glassy InGaZnO4, O atom (bonded to 2 Ga and 1 Zn; 3.66 Å from the defect) at an O vacancy holding one H (charge -1; as H on metal; the missing O was bonded to 1 In and 2 Zn; nearest metals Zn at 1.9 Å, In at 2.2 Å, Zn at 2.4 Å, Ga at 3.0 Å and Zn at 3.5 Å) by HSE06 on r2SCAN geometries (remark: such values missed their lab check; a learned potential made the glass; metals trap two of the electrons, and in HSE06 such forms are almost never as stable as charge +1) → ¹⁷O NMR quadrupolar coupling parameter C_Q 6.28 MHz
amorphous In-Ga-Zn-O (In:Ga:Zn = 3:1:1), O atom (bonded to 3 In and 1 Ga; 3.31 Å from the defect) at an O vacancy (charge 0; the missing O was bonded to 2 In and 2 Zn; nearest metals In at 1.8 Å, Zn at 2.0 Å, Zn at 2.1 Å, In at 2.4 Å and Zn at 3.2 Å) by DFT-r2SCAN (remark: such values missed their lab check; a learned potential made the glass) → ¹⁷O NMR quadrupolar coupling parameter C_Q -1.19 MHz, asymmetry η_Q of the quadrupole coupling tensor 0.87
amorphous In-Ga-O with In:Ga = 1:2, O atom (bonded to 2 In and 2 Ga at 1.89 to 2.24 Å), defect-free, melt-quenched sample 1 by HSE06 on r2SCAN geometries (remark: such values missed their lab check; a learned potential made the glass) → ¹⁷O NMR quadrupolar coupling parameter C_Q 3.18 MHz
amorphous In-Ga-Zn-O (In:Ga:Zn = 2:1:3), O atom (bonded to 1 In and 3 Zn at 1.90 to 2.20 Å), defect-free, melt-quenched sample 2 by HSE06 on r2SCAN geometries (remark: such values missed their lab check; a learned potential made the glass) → ¹⁷O NMR quadrupolar coupling parameter C_Q -2.73 MHz
amorphous In-Ga-O with In:Ga = 1:1, O atom (bonded to 3 Ga at 1.85 to 2.08 Å), defect-free, melt-quenched sample 1 by HSE06 on r2SCAN geometries (remark: such values missed their lab check; a learned potential made the glass) → ¹⁷O NMR quadrupolar coupling parameter C_Q 5.63 MHz
amorphous In-Zn oxide (In:Zn = 1:5), O atom (bonded to 1 In and 3 Zn; 3.36 Å from the defect) at an O vacancy holding one H (charge -1; as H on metal; the missing O was bonded to 4 Zn; nearest metals Zn at 1.8 Å, Zn at 1.9 Å, Zn at 2.2 Å, Zn at 2.8 Å and Zn at 3.4 Å) by LAK on r2SCAN geometries (remark: such values missed their lab check; a learned potential made the glass; it may ionize in a larger cell; metals trap two of the electrons, and in HSE06 such forms are almost never as stable as charge +1) → ¹⁷O NMR quadrupolar coupling parameter C_Q 2.56 MHz
glassy In2O3, O atom (bonded to 3 In; 3.95 Å from the defect) (the higher in coupling of 2 such) at interstitial H (charge +1; as a hydroxyl; nearest metals In at 2.6 Å, In at 2.6 Å, In at 2.7 Å, In at 3.1 Å and In at 3.3 Å) by DFT-r2SCAN (remark: such values missed their lab check; a learned potential made the glass) → ¹⁷O NMR quadrupolar coupling parameter C_Q 5.24 MHz, asymmetry η_Q of the quadrupole coupling tensor 0.67
amorphous In-Ga-Zn oxide (In:Ga:Zn = 2:3:1), O atom (bonded to 3 In; 3.07 Å from the defect) at an O vacancy holding one H (charge -1; as H on metal; the missing O was bonded to 1 In and 2 Ga; nearest metals Ga at 1.6 Å, Ga at 2.2 Å, In at 2.5 Å, Ga at 2.7 Å and Ga at 3.5 Å) by HSE06 on r2SCAN geometries (remark: such values missed their lab check; a learned potential made the glass; it may ionize in a larger cell; metals trap two of the electrons, and in HSE06 such forms are almost never as stable as charge +1) → ¹⁷O NMR quadrupolar coupling parameter C_Q 3.13 MHz
amorphous In-Ga-O with In:Ga = 3:1, O atom (bonded to 2 In and 2 Ga; 3.83 Å from the defect) at an O vacancy (charge 0; the missing O was bonded to 1 In and 2 Ga; nearest metals Ga at 2.0 Å, In at 2.0 Å, Ga at 2.7 Å, Ga at 3.2 Å and In at 3.5 Å) by LAK on r2SCAN geometries (remark: such values missed their lab check; a learned potential made the glass) → ¹⁷O NMR quadrupolar coupling parameter C_Q -1.93 MHz
amorphous In-Ga-Zn oxide (In:Ga:Zn = 1:3:2), O atom (bonded to 1 In, 1 Ga and 1 Zn; 3.42 Å from the defect) at an O vacancy holding one H (charge -1; as H on metal; the missing O was bonded to 3 Ga; nearest metals Ga at 1.4 Å, In at 2.1 Å, Zn at 2.4 Å, Ga at 3.3 Å and Ga at 3.4 Å) by LAK on r2SCAN geometries (remark: such values missed their lab check; a learned potential made the glass; metals trap two of the electrons, and in HSE06 such forms are almost never as stable as charge +1) → ¹⁷O NMR quadrupolar coupling parameter C_Q 3.94 MHz
amorphous In-Ga-Zn-O (In:Ga:Zn = 2:1:1), O atom (bonded to 2 In and 1 Ga; to 3 In and 1 Ga without the defect; 2.69 Å from the defect) at an O vacancy (charge +2; the missing O was bonded to 2 In and 2 Ga; nearest metals In at 2.2 Å, In at 2.5 Å, Ga at 2.5 Å, Ga at 2.6 Å and In at 3.0 Å) by HSE06 on r2SCAN geometries (remark: such values missed their lab check; a learned potential made the glass; includes a lasting rearrangement of the glass) → ¹⁷O NMR quadrupolar coupling parameter C_Q 3.59 MHz
amorphous In-Ga-Zn-O (In:Ga:Zn = 4:2:3), O atom (bonded to 2 Ga and 1 Zn at 1.84 to 2.03 Å), defect-free, melt-quenched sample 5 by LAK on r2SCAN geometries (remark: such values missed their lab check; a learned potential made the glass) → ¹⁷O NMR quadrupolar coupling parameter C_Q 3.23 MHz
amorphous In-Ga-Zn-O (In:Ga:Zn = 1:1:4), O atom (bonded to 2 In, 1 Ga and 1 Zn at 1.88 to 2.34 Å), defect-free, melt-quenched sample 4 by DFT-r2SCAN (remark: such values missed their lab check; a learned potential made the glass) → ¹⁷O NMR quadrupolar coupling parameter C_Q 2.84 MHz, asymmetry η_Q of the quadrupole coupling tensor 0.67
amorphous In-Ga oxide (In:Ga = 2:1), O atom (bonded to 3 In at 2.05 to 2.10 Å), defect-free, quenched sample 2 by HSE06 on r2SCAN geometries (remark: such values missed their lab check; a learned potential made the glass) → ¹⁷O NMR quadrupolar coupling parameter C_Q 5.64 MHz
amorphous In-Ga-Zn oxide (In:Ga:Zn = 3:1:2), O atom (bonded to 2 In and 1 Ga; 2.81 Å from the defect) at an O vacancy (charge 0; the missing O was bonded to 4 In; nearest metals In at 1.7 Å, In at 2.1 Å, In at 2.2 Å, In at 2.4 Å and Ga at 3.4 Å) by HSE06 on r2SCAN geometries (remark: such values missed their lab check; a learned potential made the glass; includes a lasting rearrangement of the glass) → ¹⁷O NMR quadrupolar coupling parameter C_Q 4.40 MHz
amorphous Ga-Zn-O with Ga:Zn = 1:1, O atom (bonded to 1 Ga and 3 Zn; 3.88 Å from the defect) at interstitial H (charge -1; as H on metal; nearest metals Zn at 1.6 Å, Zn at 1.9 Å, Ga at 2.2 Å, Ga at 3.0 Å and Ga at 3.1 Å) by DFT-r2SCAN (remark: such values missed their lab check; a learned potential made the glass; usually not the lowest form at this charge) → ¹⁷O NMR quadrupolar coupling parameter C_Q -3.38 MHz, asymmetry η_Q of the quadrupole coupling tensor 0.72
amorphous In-Ga-Zn-O (In:Ga:Zn = 4:1:1), O atom (bonded to 2 In and 1 Zn at 1.87 to 2.14 Å), defect-free, melt-quenched sample 1 by HSE06 on r2SCAN geometries (remark: such values missed their lab check; a learned potential made the glass) → ¹⁷O NMR quadrupolar coupling parameter C_Q 5.30 MHz
amorphous In-Ga-Zn-O (In:Ga:Zn = 2:1:2), O atom (bonded to 3 In and 1 Zn; 2.96 Å from the defect) at an O vacancy holding one H (charge +1; as H on metal; the missing O was bonded to 2 In and 2 Zn; nearest metals In at 2.1 Å, In at 2.3 Å, Zn at 2.5 Å, Zn at 3.1 Å and In at 3.7 Å) by DFT-r2SCAN (remark: such values missed their lab check; a learned potential made the glass) → ¹⁷O NMR quadrupolar coupling parameter C_Q -3.33 MHz, asymmetry η_Q of the quadrupole coupling tensor 0.49
amorphous In-Zn-O with In:Zn = 1:1, O atom (bonded to 3 In and 1 Zn at 1.99 to 2.27 Å), defect-free, melt-quenched sample 2 by HSE06 on r2SCAN geometries (remark: such values missed their lab check; a learned potential made the glass) → ¹⁷O NMR quadrupolar coupling parameter C_Q -1.00 MHz
glassy Ga2O3, O atom (bonded to 3 Ga; 3.22 Å from the defect) at an O vacancy holding one H (charge -1; as H on metal; the missing O was bonded to 3 Ga; nearest metals Ga at 1.6 Å, Ga at 1.9 Å, Ga at 2.4 Å, Ga at 3.2 Å and Ga at 3.5 Å) by HSE06 on r2SCAN geometries (remark: such values missed their lab check; a learned potential made the glass; metals trap two of the electrons, and in HSE06 such forms are almost never as stable as charge +1) → ¹⁷O NMR quadrupolar coupling parameter C_Q 3.22 MHz
amorphous Ga-Zn-O with Ga:Zn = 5:1, O atom (bonded to 2 Ga and 2 Zn at 1.87 to 2.47 Å), defect-free, melt-quenched sample 1 by LAK on r2SCAN geometries (remark: such values missed their lab check; a learned potential made the glass) → ¹⁷O NMR quadrupolar coupling parameter C_Q -4.38 MHz
amorphous Ga-Zn-O with Ga:Zn = 2:1, O atom (neighbours Ga at 1.90 Å (which has 4 O), Ga at 1.94 Å (3 O), Zn at 1.97 Å (4 O), Zn at 2.12 Å (4 O); 2.9 Å from the defect) at interstitial H (charge -1; as H on metal; nearest metals Ga at 1.6 Å, Ga at 1.9 Å, Ga at 2.6 Å, Zn at 2.7 Å and Zn at 3.2 Å) by DFT-r2SCAN (remark: such values missed their lab check; a learned potential made the glass; usually not the lowest form at this charge; the sign means little, as η is near 1) → ¹⁷O NMR quadrupolar coupling parameter C_Q 3.01 MHz, asymmetry η_Q of the quadrupole coupling tensor 0.95
amorphous In-Ga-Zn-O (In:Ga:Zn = 5:1:3), O atom (bonded to 3 In and 1 Zn at 2.07 to 2.21 Å), defect-free, melt-quenched sample 2 by LAK on r2SCAN geometries (remark: such values missed their lab check; a learned potential made the glass) → ¹⁷O NMR quadrupolar coupling parameter C_Q -2.49 MHz
amorphous In-Ga-Zn-O (In:Ga:Zn = 1:2:1), O atom (of a hydroxyl; neighbours Ga at 1.85 Å (which has 4 O), In at 2.13 Å (5 O); H at 0.999 Å; 1.0 Å from the defect) at interstitial H (charge -1; as a hydroxyl; nearest metals Ga at 2.5 Å, Ga at 2.6 Å, Ga at 2.6 Å, In at 2.7 Å and Ga at 3.4 Å) by DFT-r2SCAN (remark: such values missed their lab check; a learned potential made the glass; metals trap two of the electrons, and in HSE06 such forms are almost never as stable as charge +1; includes a lasting rearrangement of the glass; the sign means little, as η is near 1) → ¹⁷O NMR quadrupolar coupling parameter C_Q 5.17 MHz, asymmetry η_Q of the quadrupole coupling tensor 0.85